Calculated properties

r2SCAN+U run on FeMgGe2O6 (C2/c) finished: volume per atom = 11.2 Å3/atom
r2SCAN run on Ni3Co2Th (Cmmm) finished: volume per atom = 13.9 Å3/atom
r2SCAN+rVV10 run on La3NiAu3 (R-3) finished: volume per atom = 24.1 Å3/atom
r2SCAN run on Cu4Tm3Si4 (Immm) finished: volume per atom = 16.1 Å3/atom